First-principles data

Compound & Space group & Method & n(Cu 3d) per atom summed over filled states & Centroid of the occupied Cu 3d PDOS (E_VBM = 0) [eV] & n(Ge 4s) per atom summed over filled states & Centroid of the occupied Ge 4s PDOS (E_VBM = 0) [eV] & n(Ge 4p) per atom summed over filled states & n(Te 5s) per atom summed over filled states \\
\hline
Cu2GeTeS2 & Imm2 & r2SCAN meta-GGA & 9.7 & -2.35 & 1.4 & -10.48 & 2.3 & 1.8 \\